InGa5AlAs7 [R3m], neutral Ga vacancy (site 1 of 5), 42-atom cell / AM05 (remark: doubtful) / total spin moment per cell: 0.952 Bohr magnetons